formula; functional; remark; electron effective mass [electron masses]
Ruddlesden-Popper strontium orthotitanate; PBEsol; doubtful; 0.59